| Crystal | Space group | System | Theory | Remark | Result |
|---|---|---|---|---|---|
| ScInAl2N4 | Aem2 | - | GGA-PBE | - | mh* (harmonic average over directions) 1.241 m_e; energy per atom referenced to the I-4 atomic arrangement 3.863 meV/atom |
| CrNaSe2 | R-3m | under uniaxial strain of -1.5% in the [1-100] direction | GGA-PBEsol | doubtful | mh* (harmonic average over directions) 2.405 m_e |
| TaAlO4 | C2/m | - | GGA-PBEsol | - | mh* (harmonic average over directions) 2.721 m_e |
| BaHI | P4/nmm | +1.12% shear strain between [100] and [001] | LDA | - | mh* (harmonic average over directions) 0.651 m_e; E_strain 0.211 meV/atom; shearing stress 0.232 GPa |